Calculated properties

Within DFT-r2SCAN, Ra2CeRuO6 (space group Fm-3m) is found to have a principal component of the electric field gradient at the oxygen site of 5.09 ×10²¹ V/m², a η_Q(O) of 0.21, an abs(C_Q) for O of 3.15 MHz and a highest O NQR frequency of 0.937 MHz.
Cs2RbKV2O7 (space group C2/m) was studied in DFT-r2SCAN, where its principal component of the electric field gradient at the vanadium site equals 4.10 ×10²¹ V/m², its η_Q(V) equals 0.27, its abs(C_Q) for V equals 5.15 MHz and its highest V NQR frequency equals 1.10 MHz.